Simulation summary

rev-vdW-DF2 run on CH2CCHC adsorbed on Ru(0001) finished: shortest adsorbate-to-substrate C–Ru bond distance = 1.99 Å, maximum C–C bond distance in the adsorbate = 1.46 Å, adsorbate C–H bond length = 1.10 Å